Calculations on monoclinic In3TlK2Br6 (space group C2, monoclinic) with HSE06 hybrid DFT yield a calculated energy band gap of 2.87 eV.